Simulation summary

Within r2SCAN+U, Mg₆FeO₈ (Fm-3m) is found to have a distance between the nearest iron and oxygen atoms of 1.91 Å and a distance between the nearest magnesium and oxygen atoms of 2.09 Å. TlErGeBr6 (P312) was studied in r2SCAN+rVV10, where its distance between the nearest erbium and bromine atoms equals 2.77 Å, its distance between the nearest germanium and bromine atoms equals 2.79 Å and its distance between the nearest thallium and bromine atoms equals 3.25 Å.